Simulation summary

Q: What does r²SCAN-D4/SMD//B3LYP-D4 with no outer waters give for the complexation equilibrium [Co(NO3)(H2O)5]⁺ + NO3⁻ ⇄ [Co(NO3)2(H2O)3] + 2 H2O in water (ligand, in any protonation state: nitrate) (remark: the same calculation in ωB97M-V/SMD missed its lab check; the method's mean absolute error on like measurements is 8.8 log units)?
A: The log stability constant (log₁₀ K) at 25 °C is 1.9.

Task: estimate the r²SCAN-D4/SMD//B3LYP-D4 with no outer waters result for the solution-phase equilibrium H3SiO4⁻ + [In(H3SiO4)(H2O)5]²⁺ ⇌ [In(H3SiO4)2(H2O)4]⁺ + H2O (solvent: water) (ligand, in any protonation state: silicate) (remark: the same calculation in ωB97M-V/SMD missed its lab check; the method's mean absolute error on like measurements is 8.8 log units).
Answer: log stability constant (log₁₀ K) at 25 °C 15.0

Q: What does LC-ωPBE-D3(BJ)/SMD//B3LYP-D4 with no outer waters give for the aqueous equilibrium [Co(H2O)6]³⁺ + Cl⁻ ⇌ [CoCl(H2O)5]²⁺ + H2O (remark: the same calculation in ωB97M-V/SMD missed its lab check; the method's mean absolute error on like measurements is 8.8 log units)?
A: The log stability constant (log₁₀ K) at 25 °C is 15.6.

Q: What does PBE0-D3(BJ)/SMD//B3LYP-D4 with 12 explicit outer waters give for the reaction of [In(H2O)6]³⁺ with H2PO4⁻ in water to give [In(H2PO4)(H2O)5]²⁺ and H2O (ligand, in any protonation state: phosphate) (remark: the same calculation in ωB97M-V/SMD missed its lab check; the method's mean absolute error on like measurements is 2.2 log units)?
A: The log stability constant (log₁₀ K) at 25 °C is 1.9.

Q: What does DLPNO-CCSD(T)/CBS//B3LYP-D4 plus ωB97M-V/SMD solvation with no outer waters give for the aqueous-phase ligand exchange between [PtCl4(H2O)2] and Cl⁻ yielding [PtCl5(H2O)]⁻ + H2O (remark: the same calculation in ωB97M-V/SMD missed its lab check; the method's mean absolute error on like measurements is 9.5 log units)?
A: The log stability constant (log₁₀ K) at 25 °C is 14.1.

Task: estimate the LC-ωPBE-D3(BJ)/SMD//B3LYP-D4 with no outer waters result for the reaction of [Cr(H2O)6]³⁺ with C2H2N3⁻ in water to give [Cr(C2H3N3)(OH)(H2O)4]²⁺ and H2O (ligand, in any protonation state: 1,2,4-triazole) (remark: the same calculation in ωB97M-V/SMD missed its lab check; the method's mean absolute error on like measurements is 8.8 log units).
Answer: log stability constant (log₁₀ K) at 25 °C 23.5

Q: What does ωB97M-V/C-PCM//B3LYP-D4 with no outer waters give for [Y(H2O)8]³⁺(aq) + C4H4O6²⁻(aq) ⇌ [Y(C4H4O6)(H2O)5]⁺(aq) + 3 H2O (ligand, in any protonation state: L-tartrate) (remark: the same calculation in ωB97M-V/SMD missed its lab check)?
A: The log stability constant (log₁₀ K) at 25 °C is 20.6.

Task: estimate the PBE0-D3(BJ)/SMD//B3LYP-D4 with 12 explicit outer waters result for [CeF4(H2O)4](aq) + F⁻(aq) ⇌ [CeF5(H2O)2]⁻(aq) + 2 H2O (remark: the same calculation in ωB97M-V/SMD missed its lab check; the method's mean absolute error on like measurements is 2.2 log units).
Answer: log stability constant (log₁₀ K) at 25 °C 3.7

Task: estimate the PBE0-D3(BJ)/SMD//B3LYP-D4 with no outer waters result for the solution equilibrium Cl^- + [Ce(H2O)8]^3+ <=> [CeCl(H2O)7]^2+ + H2O with water as the solvent (remark: the same calculation in ωB97M-V/SMD missed its lab check; the method's mean absolute error on like measurements is 8.8 log units).
Answer: log stability constant (log₁₀ K) at 25 °C 6.2

Task: estimate the ωB97M-V/SMD//B3LYP-D4 with no outer waters result for the aqueous equilibrium [TiF(H2O)5]²⁺ + F⁻ ⇌ [TiF2(H2O)4]⁺ + H2O (remark: this method missed its lab check; the method's mean absolute error on like measurements is 8.1 log units).
Answer: log stability constant (log₁₀ K) at 25 °C 22.3 and ΔrG° at 25 °C -127.6 kJ/mol

Q: What does r²SCAN-D4/SMD//B3LYP-D4 with 12 explicit outer waters give for the aqueous equilibrium [Sc(H2O)7]³⁺ + NH2OH ⇌ [Sc(NH2OH)(H2O)6]³⁺ + H2O (ligand, in any protonation state: hydroxylamine) (remark: the same calculation in ωB97M-V/SMD missed its lab check; the method's mean absolute error on like measurements is 1.9 log units; a structure keeps a stray imaginary mode)?
A: The log stability constant (log₁₀ K) at 25 °C is 6.7.

Task: estimate the ωB97M-V/SMD//B3LYP-D4 with no outer waters result for the aqueous equilibrium [Ga(H2O)6]³⁺ + C6H4N3⁻ ⇌ [Ga(C6H5N3)(OH)(H2O)4]²⁺ + H2O (ligand, in any protonation state: benzotriazole) (remark: this method missed its lab check; the method's mean absolute error on like measurements is 8.1 log units).
Answer: log stability constant (log₁₀ K) at 25 °C 16.0 and ΔrG° at 25 °C -91.4 kJ/mol

Task: estimate the ωB97M-V/SMD//B3LYP-D4 with no outer waters result for the reaction [Al(H2O)6]³⁺ + C5H7O2⁻ ⇌ [Al(C5H7O2)(H2O)4]²⁺ + 2 H2O in aqueous solution (ligand, in any protonation state: acetylacetonate) (remark: this method missed its lab check; the method's mean absolute error on like measurements is 8.1 log units).
Answer: log stability constant (log₁₀ K) at 25 °C 24.6 and ΔrG° at 25 °C -140.4 kJ/mol

Q: What does ωB97M-V/SMD//B3LYP-D4 with no outer waters give for the aqueous equilibrium [Ni(NO3)2(H2O)4] + NO3⁻ ⇌ [Ni(NO3)3(H2O)3]⁻ + H2O (ligand, in any protonation state: nitrate) (remark: this method missed its lab check; the method's mean absolute error on like measurements is 8.1 log units)?
A: The log stability constant (log₁₀ K) at 25 °C is -0.3 and the ΔrG° at 25 °C is 2.0 kJ/mol.

Q: What does r²SCAN-D4/SMD//B3LYP-D4 with no outer waters give for the aqueous-phase ligand exchange between [TiCl4(H2O)2] and Cl⁻ yielding [TiCl5(H2O)]⁻ + H2O (remark: the same calculation in ωB97M-V/SMD missed its lab check; the method's mean absolute error on like measurements is 8.8 log units)?
A: The log stability constant (log₁₀ K) at 25 °C is 6.1.

Q: What does ωB97M-V/SMD//B3LYP-D4 with 12 explicit outer waters give for the aqueous-phase ligand substitution step [Fe(NH3)5(H2O)]²⁺ + NH3 ⇄ [Fe(NH3)6]²⁺ + H2O (remark: this method missed its lab check; the method's mean absolute error on like measurements is 1.8 log units)?
A: The log stability constant (log₁₀ K) at 25 °C is 2.7 and the ΔrG° at 25 °C is -15.6 kJ/mol.

Q: What does ωB97M-V/SMD//B3LYP-D4 with 12 explicit outer waters plus a DLPNO-CCSD(T) correction found without them give for the displacement of H2O from [Co(NH3)3(H2O)3]³⁺ by NH3 to form [Co(NH3)4(H2O)2]³⁺ in aqueous solution (remark: the same calculation in ωB97M-V/SMD missed its lab check; the method's mean absolute error on like measurements is 2.3 log units; a species may have a lower form)?
A: The log stability constant (log₁₀ K) at 25 °C is 7.2.

Task: estimate the DLPNO-CCSD(T)/CBS//B3LYP-D4 plus ωB97M-V/SMD solvation with no outer waters result for the displacement of H2O from [Ga(H2O)6]³⁺ by C2H4N4 to form [Ga(C2H4N4)(H2O)5]³⁺ in aqueous solution (ligand, in any protonation state: 3-amino-1,2,4-triazole) (remark: the same calculation in ωB97M-V/SMD missed its lab check; the method's mean absolute error on like measurements is 9.5 log units).
Answer: log stability constant (log₁₀ K) at 25 °C 3.5

Q: What does PBE0-D3(BJ)/SMD//B3LYP-D4 with no outer waters give for the aqueous ligand exchange [VF(H2O)5]²⁺ + F⁻ → [VF2(H2O)4]⁺ + H2O (remark: the same calculation in ωB97M-V/SMD missed its lab check; the method's mean absolute error on like measurements is 8.8 log units)?
A: The log stability constant (log₁₀ K) at 25 °C is 21.8.

Q: What does ωB97M-V/SMD//B3LYP-D4 with 12 explicit outer waters give for the solution-phase equilibrium C3H5O3⁻ + [Zn(H2O)6]²⁺ ⇌ [Zn(C3H5O3)(H2O)5]⁺ + H2O (solvent: water) (ligand, in any protonation state: L-lactate) (remark: this method missed its lab check; the method's mean absolute error on like measurements is 1.8 log units)?
A: The log stability constant (log₁₀ K) at 25 °C is 4.0 and the ΔrG° at 25 °C is -22.7 kJ/mol.

Task: estimate the ωB97M-V/C-PCM//B3LYP-D4 with no outer waters result for [Al(H2O)6]³⁺(aq) + C2O4²⁻(aq) ⇌ [Al(C2O4)(H2O)4]⁺(aq) + 2 H2O (ligand, in any protonation state: oxalate) (remark: the same calculation in ωB97M-V/SMD missed its lab check).
Answer: log stability constant (log₁₀ K) at 25 °C 35.1

Q: What does ωB97M-V/C-PCM//B3LYP-D4 with no outer waters give for the binding of C2H2N3⁻ to [Au(H2O)2]⁺ in water to form [Au(C2H3N3)(OH)] and H2O (ligand, in any protonation state: 1,2,4-triazole) (remark: the same calculation in ωB97M-V/SMD missed its lab check)?
A: The log stability constant (log₁₀ K) at 25 °C is 23.3.

Task: estimate the r²SCAN-D4/SMD//B3LYP-D4 with 12 explicit outer waters result for the aqueous equilibrium [Au(CH4N2S)(H2O)]⁺ + CH4N2S ⇌ [Au(CH4N2S)2]⁺ + H2O (ligand, in any protonation state: thiourea) (remark: the same calculation in ωB97M-V/SMD missed its lab check; the method's mean absolute error on like measurements is 1.9 log units; a structure keeps a stray imaginary mode).
Answer: log stability constant (log₁₀ K) at 25 °C 10.8

Q: What does PBE0-D3(BJ)/SMD//B3LYP-D4 with 12 explicit outer waters give for the solution-phase equilibrium CH2N5⁻ + [Cu(H2O)6]²⁺ ⇌ [Cu(CH2N5)(H2O)5]⁺ + H2O (solvent: water) (ligand, in any protonation state: 5-aminotetrazolate) (remark: the same calculation in ωB97M-V/SMD missed its lab check; the method's mean absolute error on like measurements is 2.2 log units; a structure keeps a stray imaginary mode)?
A: The log stability constant (log₁₀ K) at 25 °C is 5.1.